Simulation summary

- MgHgZnSe3 (P3m1): DFT (PBEsol) K_0 53 GPa
- Y2MgAl (P4/mmm): PET-OMAD-S (machine-learned potential) K_0 50 GPa
- LuYTa2O8 (P2): hybrid DFT (HSE06) K_0 123 GPa
- In4AsP3 (Pm-3m): PET-OMAD-S (machine-learned potential) K_0 77 GPa